r2SCAN predicts that intermetallic Ti7Al6 (R-3m, No. 166) has a volume of 16.4 Å³/atom. r2SCAN gives intermetallic Sr2AuIn5 (Cmcm, No. 63) a mean Bader basin volume (Sr) of 21.2 Å³, a mean Bader basin volume (Au) of 37.1 Å³ and a mean Bader basin volume (In) of 29.1 Å³. r²SCAN+rVV10 predicts that TlAg2RhCl8 (P2/m) has an electrons per atom (filled shells, Tl 6s) of 1.2, a band centre from the valence band top (filled shells, Tl 6s) of -6.81 eV, an electrons per atom (filled shells, Tl 6p) of 1.3, an electrons per atom (filled shells, Ag 4d) of 9.8, a band centre from the valence band top (filled shells, Ag 4d) of -2.46 eV and an electrons per atom (filled shells, Rh 4d) of 7.6. r2SCAN gives 99Ru Mössbauer spectroscopy of intermetallic Sc2TiRu2 (Cmmm, No. 65) an isomer shift against Ru metal (Ru) of 0.06 mm/s, a quadrupole coupling (Ru) of 0.29 mm/s, a field gradient Vzz (Ru) of 3.76 ×10²¹ V/m² and a field gradient's asymmetry (Ru) of 0.35. r²SCAN+U predicts that lithium lanthanum nickel oxide (LiLa4NiO8) (Cmmm, No. 65) has a bulk over shear modulus of 1.80, a longitudinal sound speed of 6.12 km/s, a transverse sound speed of 3.46 km/s, a mean sound speed of 3.85 km/s, a Debye temperature of 487 K and a minimum lattice thermal conductivity of 1.3 W/(m K). r2SCAN predicts that ordered Na2Ba0.25Sr0.75 (P3m1, No. 156) has a formation energy of -0.01 eV/atom. r2SCAN gives FeNi3B2 (Fmm2) an elastic constant (C44) of 87.5 GPa, an elastic constant (C55) of 110 GPa and an elastic constant (C66) of 115 GPa. r²SCAN+rVV10 predicts that barium lanthanum silver sulfide (BaLaAgS3) (Pnma, No. 62) has an electrons per atom (filled shells, Ag 4d) of 9.8, a band centre from the valence band top (filled shells, Ag 4d) of -3.54 eV, an electrons per atom (filled shells, Ba 5p) of 6.0, a band centre from the valence band top (filled shells, Ba 5p) of -12.26 eV, an electrons per atom (filled shells, La 5d) of 1.9 and an electrons per atom (filled shells, La 4f) of 0.2. r2SCAN predicts that Sr2IrZn3Ga4 (P-4m2) (remark: metallic, and in good metals electrons carry most of the heat) has a bulk over shear modulus of 2.04, a longitudinal sound speed of 4.02 km/s, a transverse sound speed of 2.19 km/s, a mean sound speed of 2.44 km/s, a Debye temperature of 268 K and a minimum lattice thermal conductivity of 0.64 W/(m K). r2SCAN predicts that calcium rhodium hydride (Ca4Rh3H12) (Im-3m, No. 229) has a states at the Fermi level per eV per atom of its element (Ca 3d) of 0.17, a states at the Fermi level per eV per atom of its element (Rh 4d) of 0.37 and a states at the Fermi level per eV per atom of its element (H 1s) of 0.038. r2SCAN gives iridium diboride (Pmmn, No. 59) a states at Fermi level with spin-orbit coupling of 0.26 per eV per atom and a cohesive energy with spin-orbit coupling of 6.37 eV/atom. r2SCAN predicts that intermetallic V3Rh2Pt (Imma, No. 74) has a log moment slope with log volume of 5.99 and a hydrostatic bulk modulus of 226 GPa.